DFT results

## initially clean GaN(10-10) after adsorption of 8.1 H atoms per nm², reaction H(g) → H(surface), 0.99 nm² cell
HSE06//r²SCAN+rVV10 results
remark: not checked against measurements
mean energy of reaction for building up this coverage from zero: -3.24 eV

## initially clean TiN(100) after adsorption of 8.4 S atoms per nm², reaction S(g) → S(surface), 0.71 nm² cell
RPBE//r²SCAN+rVV10 results
remark: not checked against measurements; a rebuilt layer, which a real surface needn't reach; the slab may be too thin
mean energy of reaction for building up this coverage from zero: -3.15 eV